Computed values

ZrSi₂ (Cmcm, No. 63), Cᵢ, energetically preferred site, C with 3 Si and 2 Zr neighbors; DFT-r2SCAN; shortest C-Si interatomic distance: 1.85 Å; shortest C-Zr interatomic distance: 2.17 Å; separation of the carbon atom from the closest ideal C-neighboring silicon lattice site: 1.82 Å
NbSi₂ (P6₂22, No. 180), Cᵢ, lowest-energy site, C coordinated by 4 Si; DFT-r2SCAN; shortest C-Si interatomic distance: 2.00 Å; separation of the carbon atom from the closest ideal C-neighboring silicon lattice site: 1.71 Å